Calculations on the gas-phase dissociative ionization e⁻ + Zn(NMe2)2 → Zn(NMe2) + NMe2⁺ + 2 e⁻ with PBE0-D3(BJ)//ωB97X-D3(BJ) (remark: not checked against measurements; a ground state's spin is unsure; the ion is taken intact, though it has a lower isomer) yield a minimum energy thermochemically required for the reaction at 0 K of 11.50 eV. Calculations on the reaction GeH4(g) → GeH3* + H* (dissociative adsorption) at neighbouring atoms of two dimers in one row (bare Ge and bare Ge) on clean Si(001)-2×1 (2.36 nm² cell) with rev-vdW-DF2//r²SCAN+rVV10 (remark: not checked against measurements) yield an adsorption energy before reaction (negative if bound) of -0.35 eV. Calculations on the aqueous cleavage of the Si-N bond of Si(NH2)3-NHSiH3 (a cluster model of silicon nitride) by OH⁻ (3 further explicit waters, etchant at 1 mol/L, an alternative to the lowest path found, associative path) with PBE0-D3(BJ)/SMD//B3LYP-D4 (remark: this method missed its lab check; ωB97M-V's Si-N barriers are far below those from measured etch rates) yield a Gibbs free energy of activation ΔG‡ at 25 °C for the greatest climb from the reactants or any previously reached minimum of 68.3 kJ/mol. Calculations on the etch step PF3(g) → F (on 2 Mg) + PF2 (on 2 Mg and 1 O) (PF3 breaking its P-F bond) on clean MgO(100) surface (simulation box with 1.41 nm² in-plane area) with r²SCAN+rVV10 (remark: the saddle covers only a later part of the step; the saddle may be that of another motion; charges from the smooth valence density) yield a Bader charge of the reacting Mg atom at the transition state of 1.69 e, a Bader charge of the reacting O atom at the transition state of -1.61 e, a Bader charge of the reacting P atom at the transition state of 2.32 e and a Bader charge of the reacting F atom at the transition state of -0.90 e.